Calculated properties

Co<sub>4</sub>PdPt (R-3m, #166) by rSCAN -> DOS within ~0.2 eV of E<sub>F</sub> 0.943 states/eV per atom, spin polarization around the Fermi energy -73.80 %, largest atomic spin magnetic moment 2.076 μB